SrAg2Ge2 (I4/mmm), neutral Ag-on-Sr antisite, 25-atom cell; DFT (r2SCAN); average outward movement of the atoms coordinating the defect site: -0.011 angstrom; maximum displacement of a host atom from its unrelaxed position: 0.106 angstrom
CaZn3Pd2 (Cmmm); PET-OMat-S (machine-learned potential); average volume per atom: 17.9 Å3/atom
SrCd2P2 (P-3m1), (0001) surface, 14.6 Å film; DFT (PBE); surface energy per unit area: 0.42 J/m^2
Nb$_3$TaN$_4$ (Fmm2, #42); DFT (PBEsol); cell length a: 5.719 angstrom; unit cell dimension b: 5.863 angstrom; lattice parameter c: 10.15 angstrom
MgC2 (I4/mmm), (001) surface, 14.1 Å film; PET-OMAD-S (machine-learned potential); surface energy per unit area: 1.06 J/m^2
TiHfBr$_8$ (P2, #3); PET-MAD-S 1.6+D3(BJ) (machine-learned potential); G$_H$: 7.81 GPa; Young's modulus (Voigt–Reuss–Hill average): 19.53 GPa; max. Γ phonon freq. (computed cell): 343.3 cm^-1
B33 ZrNi (Cmcm), Mn substituting for Ni, 8.33% Mn; DFT (PBEsol); cell length a: 3.241 angstrom; unit cell dimension b: 9.829 angstrom; lattice parameter c: 4.047 angstrom; mean distance between the dopant and its 9 nearest neighbours: 2.656 angstrom; volume change per atom: -0.277 %
rock salt ZnO(110) surface (Fm$\bar{3}$m, #225), slab thickness = 12.1 Å; DFT (PBEsol); ionization potential: 5.19 eV; vs experiment: ZnO (P63mc): ionisation energy 7.47 eV (valence band maximum relative to vacuum)
AlGa$_2$InO$_6$ (R3, #146); DFT-LDA; theoretical E$_{gap}$: 2.66 eV
ZnMg$_2$Cl$_6$ (C2/m, #12), freestanding sheet, 1-layer; PBE+D3(BJ); average distance from each atom to its closest neighbor: 2.485 angstrom; geometric thickness (center to center of the outermost atoms): 2.772 angstrom; cell length a: 6.221 angstrom
PtPdF$_6$(11$\bar{2}$0) surface (R$\bar{3}$, #148), slab thickness = 13.2 Å; DFT (r2SCAN); conduction band minimum below the vacuum level: 8.26 eV
Al$_2$PAs (R3m, #160), Se$_\text{As}$ center, biaxial ε$_∥$ = +1.5% in (0001) ({111} in cubic indices), 1/7 substitution; PET-OMat-S (machine-learned potential); substitution energy E$_{sub}$: -0.22 eV
HfSSe (P3m1, #156), freestanding sheet, 3 layers thick; hybrid DFT (HSE06); theoretical E$_{gap}$: 1.31 eV
diamond cubic Si, Bi$_\text{Si}$ center, 1 out of 54; TPSS (remark: doubtful: it includes the strain energy of another functional's geometry); substitution energy E$_{sub}$: 1.83 eV
1T-TiTe$_2$ (P$\bar{3}$m1, #164); r2SCAN+rVV10; density of states within about 0.2 eV of the Fermi energy: 0.403 states/eV per atom; avg. Fermi velocity v$_F$: 4.736 10⁵ m/s
Sn$_2$TeS$_2$Se (Cm, #8), freestanding sheet, 2 layers thick; DFT-LDA; energy of cleavage: 0.31 J/m^2